DFT results

gas-phase dissociation Mo(MeCp)(NO)⁺ → Mo(NO) + MeCp⁺ by ωB97M-V//ωB97X-D3(BJ) (remark: not checked against measurements; spin-contaminated; a ground state's spin is unsure) → dissociation energy at 0 K 5.33 eV
gas-phase dissociation iPr⁻ → CH3CH⁻ + CH3, parent molecule: isopropyl radical by ωB97M-V//ωB97X-D3(BJ) (remark: not checked against measurements; more diffuse functions might bind the anion more; the ion is at best metastable) → dissociation energy at 0 K 3.57 eV
gas-phase dissociation Ta(tBu)Cl4⁻ → TaCl4⁻ + tBu by ωB97M-V//ωB97X-D3(BJ) (remark: not checked against measurements; a ground state's spin is unsure) → dissociation energy at 0 K 2.26 eV
gas-phase dissociation SiPhF2⁻ → SiPhF⁻ + F by ωB97M-V//ωB97X-D3(BJ) (remark: not checked against measurements) → dissociation energy at 0 K 6.14 eV
gas-phase dissociation 1-C6H12⁺ → CH2CHCH2CH2CH2 + CH3⁺, parent molecule: 1-hexene by ωB97M-V//ωB97X-D3(BJ) (remark: not checked against measurements) → dissociation energy at 0 K 4.37 eV
gas-phase fragmentation of precursor ion GeH(NH2)3⁺ to product ion GeH(NH2)2⁺ and neutral NH2 by ωB97M-V//ωB97X-D3(BJ) (remark: not checked against measurements) → dissociation energy at 0 K 1.33 eV
the gas-phase dissociation In(CF3)2⁺ → In(CF3) + CF3⁺ by ωB97M-V//ωB97X-D3(BJ) (remark: not checked against measurements) → dissociation energy at 0 K 2.19 eV
gas-phase dissociation Cu(PH3)⁻ (in loosely held pieces) → Cu⁻ + PH3 by ωB97M-V//ωB97X-D3(BJ) (remark: not checked against measurements) → dissociation energy at 0 K 0.15 eV
gas-phase dissociation GePhCl3⁺ → GeCl3⁺ + Ph by ωB97M-V//ωB97X-D3(BJ) (remark: not checked against measurements) → dissociation energy at 0 K 2.80 eV
gas-phase dissociation Se(OH)(OiPr)⁺ → Se(OiPr)⁺ + OH by ωB97M-V//ωB97X-D3(BJ) (remark: not checked against measurements; the ion is at best metastable) → dissociation energy at 0 K 3.01 eV
gas-phase reaction V(SH)2⁻ → V(SH) + SH⁻ by ωB97M-V//ωB97X-D3(BJ) (remark: not checked against measurements) → dissociation energy at 0 K 2.75 eV
gas-phase dissociation IrCp(CO)(NCMe)⁺ → IrCp(NCMe)⁺ + CO, NCMe: acetonitrile by ωB97M-V//ωB97X-D3(BJ) (remark: not checked against measurements; far from the other functionals) → dissociation energy at 0 K 2.25 eV
anion dissociation (OsOF2⁻ → OsOF⁻ + F, gas phase) by ωB97M-V//ωB97X-D3(BJ) (remark: not checked against measurements) → dissociation energy at 0 K 4.42 eV
loss of Cl⁻ from gaseous AlCl2(NCO)⁻ to give AlCl(NCO) by ωB97M-V//ωB97X-D3(BJ) (remark: not checked against measurements) → dissociation energy at 0 K 2.78 eV
gas-phase bond cleavage in SiH2(C2H4)⁺ yielding neutral H and a rearranged isomer of SiH(C2H4)⁺ by ωB97M-V//ωB97X-D3(BJ) (remark: not checked against measurements) → dissociation energy at 0 K 2.07 eV
gas-phase fragmentation of MoF3Cl3⁺ to Cl⁺ and neutral MoF3Cl2 by ωB97M-V//ωB97X-D3(BJ) (remark: not checked against measurements) → dissociation energy at 0 K 3.67 eV
the gas-phase dissociation Ni(CO)2(OH2)⁺ → Ni(CO)2 + H2O⁺ by ωB97M-V//ωB97X-D3(BJ) (remark: not checked against measurements; unsure, as CCSD(T) disagrees; the double hybrid and the other functionals disagree) → dissociation energy at 0 K 6.50 eV
the gas-phase dissociation ZnMeBr⁻ → ZnMe⁻ + Br by ωB97M-V//ωB97X-D3(BJ) (remark: not checked against measurements) → dissociation energy at 0 K 3.51 eV
the gas-phase dissociation CrOCl4⁻ → CrCl4⁻ + O by ωB97M-V//ωB97X-D3(BJ) (remark: not checked against measurements; far from the other functionals) → dissociation energy at 0 K 2.80 eV
the gas-phase dissociation TiCl3(NH2)⁺ → TiCl3 + NH2⁺ by ωB97M-V//ωB97X-D3(BJ) (remark: not checked against measurements; unsure, as CCSD(T) disagrees) → dissociation energy at 0 K 4.43 eV
the gas-phase dissociation CoCl2(AsH3)⁻ → CoCl(AsH3) + Cl⁻ by ωB97M-V//ωB97X-D3(BJ) (remark: not checked against measurements) → dissociation energy at 0 K 2.04 eV
gas-phase fragmentation of GaF(OH)2⁺ to F⁺ and neutral Ga(OH)2 by ωB97M-V//ωB97X-D3(BJ) (remark: not checked against measurements) → dissociation energy at 0 K 11.39 eV
the gas-phase dissociation CF3CN⁺ → CF3⁺ + CN, parent molecule: trifluoroacetonitrile by ωB97M-V//ωB97X-D3(BJ) (remark: not checked against measurements) → dissociation energy at 0 K 0.47 eV
gas-phase fragmentation of precursor ion GaH2(OH2)⁺ to product ion GaH2⁺ and neutral H2O by ωB97M-V//ωB97X-D3(BJ) (remark: not checked against measurements) → dissociation energy at 0 K 1.58 eV